La2Cu2O5 (space group Pbam, no. 55), Gd-on-La substitution (Gd(La)), 1 in 8 | DFT-PBEsol (remark: doubtful: the result may have an error that comes from the set-up or the analysis) | average bond length at the dopant site (10 nearest neighbors) 2.592 Å